According to GAM, AlHf₂O in #194 has a calculated E_gap of 0.00 eV.

According to PBEsol, Pb₂V in #180 (remark: not the ground state) has a mean density of states in a window of roughly ±0.2 eV centred on EF of 0.773 states/eV per atom, a spin polarization near the Fermi level of 15.12 % and a highest spin moment of any atom of 1.331 μB.

According to optB88-vdW, a free-standing 2D crystal of MoNbTe₄ has a mean density of states in a window of roughly ±0.2 eV centred on EF of 0.503 states/eV per atom.

According to r²SCAN, Ag2PbGeO4 in P-6m2 has a density ρ of 7.299 g cm⁻³, an average nearest-neighbor distance ⟨dNN⟩ of 2.080 angstrom, a lattice parameter a of 3.911 angstrom, a lattice parameter c of 9.613 angstrom and a mean bond length between the Ge site and its 2 nearest neighbours of 1.732 angstrom.